First-principles data

## tetragonal CuTiHf in I4mm, tetragonal, (110) surface plane, 4.3 Å thick film
DFT-PBEsol results
surface energy per unit area: 2.06 J/m²

## MgPb2Se3 in P-3m1, (10-10) surface, 3.6 Å film
r²SCAN+SOC results
surface energy per unit area: 0.43 J/m²

## trigonal Bi2PtNi in P-3m1, trigonal, (11-20) surface plane, 8.5 Å thick film
N12 results
remark: doubtful: it includes the strain energy of another functional's geometry
surface energy per unit area: 0.73 J/m²

## oP10-CrB4, (001) surface plane, 5.7 Å thick film
DFT-r2SCAN results
surface energy per unit area: 3.27 J/m²

## monoclinic Sn3AgNi3 in Cm, monoclinic, (010) surface plane, 8.2 Å thick film
DFT-HSE06 results
remark: doubtful: it includes the strain energy of another functional's geometry
surface energy per unit area: 1.05 J/m²

## tetragonal UAs2 in P4/nmm, tetragonal, (100) surface plane, 7.8 Å thick film
PBEsol+SOC results
surface energy per unit area: 1.47 J/m²

## monoclinic Al4Cu2Ti3 in C2/m, monoclinic, (010) surface plane, 8.5 Å thick film
DFT (LDA) results
remark: doubtful: it includes the strain energy of another functional's geometry
surface energy per unit area: 2.10 J/m²

## orthorhombic Ir6NbTi5 in Immm, orthorhombic, (010) surface plane, 10.5 Å thick film
DFT-PBEsol results
surface energy per unit area: 3.20 J/m²

## tetragonal CuAg4 in P4/nmm, tetragonal, (110) surface plane, 8.1 Å thick film
PET-OMat-S (machine-learned potential) results
surface energy per unit area: 0.86 J/m²

## trigonal Mo2W3Nb4 in P-3m1, trigonal, (10-10) surface plane, 3.9 Å thick film
SevenNet-l3i5 (machine-learned potential) results
surface energy per unit area: 2.74 J/m²

## tetragonal Cu7Ag in I4/mmm, tetragonal, (100) surface plane, 7.3 Å thick film
MACE-MPA-0 (machine-learned potential) results
surface energy per unit area: 1.25 J/m²

## hexagonal Co3Ru in P-6m2, hexagonal, (11-20) surface plane, 5.1 Å thick film
DFT-r2SCAN results
remark: doubtful: it includes the strain energy of another functional's geometry
surface energy per unit area: 2.52 J/m²